Mo2Mn4GaAl (R-3m) was studied in r2SCAN meta-GGA, where its average volume per atom equals 14.4 Å3/atom.